Computed values

PBEsol+DMFT predicts that a Cr-on-Mg substitution (4-fold site) in magnesium boronitride in P63/mmc (site fraction 1/18) has a largest lasting magnetic moment of any d shell in the paramagnetic regime of 3.785 Bohr magnetons and a largest instantaneous d-shell moment m_inst of 3.864 Bohr magnetons.
PBEsol+DMFT gives a neutral W vacancy (site 1 of 3) in VW3CN3 in P3m1 (32-atom cell) a largest lasting magnetic moment of any d shell in the paramagnetic regime of 0.139 Bohr magnetons and a largest instantaneous d-shell moment m_inst of 1.708 Bohr magnetons.
PBEsol+DMFT predicts that neutral interstitial H in manganese(II) tungstate in Cmcm (36-atom supercell) (remark: not the ground state) has a largest lasting magnetic moment of any d shell in the paramagnetic regime of 4.839 Bohr magnetons and a largest instantaneous d-shell moment m_inst of 4.856 Bohr magnetons.
PBEsol+DMFT gives Mn2PtPd in Pmmm (remark: not the ground state) a largest lasting magnetic moment of any d shell in the paramagnetic regime of 3.931 Bohr magnetons and a largest instantaneous d-shell moment m_inst of 4.027 Bohr magnetons.
PBEsol+DMFT gives Lu substituting for Er in ErNiC2 in Amm2 (25% Lu) a largest lasting magnetic moment of any d shell in the paramagnetic regime of 0.032 Bohr magnetons and a largest instantaneous d-shell moment m_inst of 1.060 Bohr magnetons.
PBEsol+DMFT predicts that FeHgO in C2/m has a largest lasting magnetic moment of any d shell in the paramagnetic regime of 3.474 Bohr magnetons and a largest instantaneous d-shell moment m_inst of 3.578 Bohr magnetons.
PBEsol+DMFT predicts that a neutral missing Al atom in TiCo2Al2 in I4/mmm (25-atom supercell) has a largest lasting magnetic moment of any d shell in the paramagnetic regime of 0.701 Bohr magnetons and a largest instantaneous d-shell moment m_inst of 1.687 Bohr magnetons.
PBEsol+DMFT gives the (100) surface of GdTiO3 in Pnma (11.2 Å film) a largest lasting magnetic moment of any d shell in the paramagnetic regime of 0.771 Bohr magnetons and a largest instantaneous d-shell moment m_inst of 1.350 Bohr magnetons.
PBEsol+DMFT predicts that the (0001) surface of Ni3Fe in P63/mmc (thickness t = 8.0 Å) has a largest lasting magnetic moment of any d shell in the paramagnetic regime of 2.722 Bohr magnetons and a largest instantaneous d-shell moment m_inst of 2.873 Bohr magnetons.
PBEsol+DMFT predicts that FeRhS4 in P21/c has a largest lasting magnetic moment of any d shell in the paramagnetic regime of 0.394 Bohr magnetons and a largest instantaneous d-shell moment m_inst of 1.592 Bohr magnetons.
PBEsol+DMFT gives the (1 1 0) surface of La2Fe2P2N in C2/m (thickness t = 3.5 Å) a largest lasting magnetic moment of any d shell in the paramagnetic regime of 0.894 Bohr magnetons, a largest instantaneous d-shell moment m_inst of 1.971 Bohr magnetons and a quasiparticle mass enhancement factor m*/mb of 1.759.
PBEsol+DMFT gives a neutral B vacancy (3-fold site) in Mn3AlB4 in Pmmm (32-atom cell) a largest lasting magnetic moment of any d shell in the paramagnetic regime of 1.109 Bohr magnetons and a largest instantaneous d-shell moment m_inst of 2.120 Bohr magnetons.
PBEsol+DMFT predicts that 4H-BaCrO3 in P63/mmc (remark: not the ground state) has a largest lasting magnetic moment of any d shell in the paramagnetic regime of 1.742 Bohr magnetons and a largest instantaneous d-shell moment m_inst of 2.316 Bohr magnetons.
PBEsol+DMFT gives Ge substituting for Ga (site 2 of 2) in CrRh4CuGa2 in P4/mmm (1 in 8) a largest lasting magnetic moment of any d shell in the paramagnetic regime of 2.986 Bohr magnetons and a largest instantaneous d-shell moment m_inst of 3.308 Bohr magnetons.
PBEsol+DMFT gives the (110) surface of Ru2Pt2NiAl5 in P4/mmm (6.4 Å film) a largest lasting magnetic moment of any d shell in the paramagnetic regime of 0.099 Bohr magnetons, a largest instantaneous d-shell moment m_inst of 1.413 Bohr magnetons and a quasiparticle mass enhancement factor m*/mb of 1.129.
PBEsol+DMFT predicts that the (1 0 0) surface of MnCo4Ni4 in I4/mmm (thickness t = 7.4 Å) has a largest lasting magnetic moment of any d shell in the paramagnetic regime of 3.333 Bohr magnetons and a largest instantaneous d-shell moment m_inst of 3.537 Bohr magnetons.
PBEsol+DMFT predicts that La3IrNi2Zn3 in P-62m has a largest lasting magnetic moment of any d shell in the paramagnetic regime of 0.027 Bohr magnetons, a largest instantaneous d-shell moment m_inst of 0.980 Bohr magnetons and a quasiparticle mass enhancement factor m*/mb of 1.060.
PBEsol+DMFT predicts that Ba2Mn2As2O in C2/m has a largest lasting magnetic moment of any d shell in the paramagnetic regime of 4.668 Bohr magnetons and a largest instantaneous d-shell moment m_inst of 4.705 Bohr magnetons.
PBEsol+DMFT predicts that FeCo3Ga2 in P4/mmm has a largest lasting magnetic moment of any d shell in the paramagnetic regime of 2.522 Bohr magnetons and a largest instantaneous d-shell moment m_inst of 2.745 Bohr magnetons.
PBEsol+DMFT predicts that a Co-on-Ni substitution (13-fold site) in Ni8N in Fm-3m (site fraction 1/32) has a largest lasting magnetic moment of any d shell in the paramagnetic regime of 0.981 Bohr magnetons and a largest instantaneous d-shell moment m_inst of 1.645 Bohr magnetons.
PBEsol+DMFT gives the (0 1 0) surface of HfTi2CrC4 in C2/m (thickness t = 6.1 Å) a largest lasting magnetic moment of any d shell in the paramagnetic regime of 0.472 Bohr magnetons, a largest instantaneous d-shell moment m_inst of 1.992 Bohr magnetons and a quasiparticle mass enhancement factor m*/mb of 1.210.
PBEsol+DMFT gives the (1 0 0) surface of CaCo2Sn2 in I4/mmm (thickness t = 6.3 Å) a largest lasting magnetic moment of any d shell in the paramagnetic regime of 0.995 Bohr magnetons, a largest instantaneous d-shell moment m_inst of 1.644 Bohr magnetons and a quasiparticle mass enhancement factor m*/mb of 2.367.
PBEsol+DMFT gives NaLiRu2O4 in Fdd2 a largest lasting magnetic moment of any d shell in the paramagnetic regime of 0.270 Bohr magnetons, a largest instantaneous d-shell moment m_inst of 1.367 Bohr magnetons and a quasiparticle mass enhancement factor m*/mb of 1.359.
PBEsol+DMFT gives the (1 0 0) surface of Zr2Rh2Ag in P4/mbm (thickness t = 3.7 Å) a largest lasting magnetic moment of any d shell in the paramagnetic regime of 0.059 Bohr magnetons, a largest instantaneous d-shell moment m_inst of 1.248 Bohr magnetons and a quasiparticle mass enhancement factor m*/mb of 1.036.